DFT results

Calculations on Rb2SCl6 in Fm-3m (+1% uniaxial strain along [111]) with PET-OMat-S (machine-learned potential) yield a strain energy of 0.173 meV atom⁻¹ and a uniaxial tensile stress (negative in compression) of 0.188 GPa.

Calculations on ordered Mg$_{0.5}$Zn$_{0.5}$O in P$\bar{4}$m2 (+2% biaxial strain in the (001) plane) with DFT (r2SCAN) yield a strain energy of 2.570 meV atom⁻¹ and a mean biaxial stress (tension positive) of 1.747 GPa.

Calculations on Al3AsSb2 in I-4m2 (-3.6% biaxial strain in the (001) plane, other dimensions held) with TPSS yield a strain energy of 31.58 meV atom⁻¹ and a mean biaxial stress (tension positive) of -5.415 GPa.

With CHGNet 0.3.0 (machine-learned potential), we obtain for La2Sc3P4As in Imm2 (+1.6% biaxial strain in the (010) plane) a strain energy of 5.264 meV atom⁻¹ and a mean biaxial stress (tension positive) of 2.078 GPa.

Calculations on PbCdSnS$_3$ in P3m1 (+1.5% biaxial strain in the (0001) plane, other dimensions held) with DFT (r2SCAN) yield a strain energy of 4.635 meV atom⁻¹ and a mean biaxial stress (tension positive) of 2.049 GPa.

Calculations on TaW$_3$Mo$_4$ in Pmmm (-0.75% biaxial strain in the (100) plane) with DFT (PBEsol) (remark: doubtful) yield a strain energy of 3.169 meV atom⁻¹.

Calculations on SrLaO$_4$ in Cm (+1.5% biaxial strain in the (100) plane) with SOGGA yield a strain energy of 1.700 meV atom⁻¹ and a mean biaxial stress (tension positive) of 1.247 GPa.

With DFT (r2SCAN), we obtain for rock-salt NaBr in Fm-3m (+3.38% shear strain between [110] and [001]) a strain energy of 1.019 meV atom⁻¹ and a τ of 0.368 GPa.

With DFT (PBEsol), we obtain for bismuth dioxide in C2/c (-0.8% uniaxial strain along [100]) a strain energy of 0.405 meV atom⁻¹ and a uniaxial tensile stress (negative in compression) of -1.152 GPa.

With PET-MAD-S 1.6 (machine-learned potential), we obtain for TiMoCu in P4/nmm (-0.75% biaxial strain in the (100) plane) a strain energy of 1.188 meV atom⁻¹ and a mean biaxial stress (tension positive) of -1.740 GPa.

Calculations on ordered Sc$_{0.5}$Al$_{0.5}$N in R$\bar{3}$m (+2% biaxial strain in the (0001) plane) with MACE-MPA-0 (machine-learned potential) yield a strain energy of 12.93 meV atom⁻¹ and a mean biaxial stress (tension positive) of 9.996 GPa.

With DFT-LDA, we obtain for half-Heusler TiPtGe in F$\bar{4}$3m (+2% uniaxial strain along [001], other dimensions held) a strain energy of 4.753 meV atom⁻¹ and a uniaxial tensile stress (negative in compression) of 4.443 GPa.

With PET-OMAD-S (machine-learned potential), we obtain for BeZnTe$_2$ in R3m (+3% biaxial strain in the (0001) plane) a strain energy of 15.08 meV atom⁻¹ and a mean biaxial stress (tension positive) of 3.048 GPa.

Calculations on aluminum tetraoxycarbide in Cmc2$_1$ (+2.25% uniaxial strain along [001]) with DFT (r2SCAN) yield a strain energy of 3.255 meV atom⁻¹ and a uniaxial tensile stress (negative in compression) of 3.814 GPa.

With r2SCAN+D3(BJ), we obtain for rhombohedral molybdenum disulfide (-1.6% biaxial strain in the (0001) plane) a strain energy of 8.872 meV atom⁻¹ and a mean biaxial stress (tension positive) of -4.920 GPa.

Calculations on ordered AlAs$_{0.75}$Sb$_{0.25}$ in Pmm2 (+0.5% biaxial strain in the (001) plane) with PET-OMAD-S (machine-learned potential) yield a strain energy of 0.343 meV atom⁻¹ and a mean biaxial stress (tension positive) of 0.451 GPa.

With SevenNet-l3i5 (machine-learned potential), we obtain for Cs2SrPb2Se4 in C2/m (-1.5% biaxial strain in the (001) plane, other dimensions held) a strain energy of 2.264 meV atom⁻¹ and a mean biaxial stress (tension positive) of -0.646 GPa.

Calculations on zinc-blende Si$_{0.5}$Ge$_{0.5}$ in F$\bar{4}$3m (+1% biaxial strain in the (110) plane) with DFT (PBEsol) yield a strain energy of 2.420 meV atom⁻¹ and a mean biaxial stress (tension positive) of 1.808 GPa.

With DFT-LDA, we obtain for wurtzite gallium phosphide in P6$_3$mc (-1.5% biaxial strain in the (11-20) plane) a strain energy of 5.539 meV atom⁻¹ and a mean biaxial stress (tension positive) of -2.948 GPa.

With rMS-RPBEl, we obtain for LaAuSe$_2$ in C2/m (-1% biaxial strain in the (001) plane) a strain energy of 1.041 meV atom⁻¹ and a mean biaxial stress (tension positive) of -0.488 GPa.

With SevenNet-0 (machine-learned potential), we obtain for SrThCl6 in R-3 (+2.25% shear strain between [11-20] and [0001]) (remark: doubtful: it relaxed to a cell whose proportions differ from the given one's by over 8%) a strain energy of 0.324 meV atom⁻¹ and a τ of 0.132 GPa.

With PET-OMAD-S (machine-learned potential), we obtain for wurtzite indium phosphide in P6$_3$mc (+4.5% shear strain between [11-20] and [0001]) a strain energy of 4.306 meV atom⁻¹ and a τ of 1.181 GPa.

With PET-MAD-S 1.6 (machine-learned potential), we obtain for TiMoGeC$_3$ in P3m1 (+0.8% biaxial strain in the (0001) plane) a strain energy of 1.283 meV atom⁻¹ and a mean biaxial stress (tension positive) of 1.847 GPa.

With sX-LDA, we obtain for PbCdSn$_2$Se$_4$ in Pmmm (+2.25% shear strain between [100] and [010]) a strain energy of 0.696 meV atom⁻¹ and a τ of 0.411 GPa.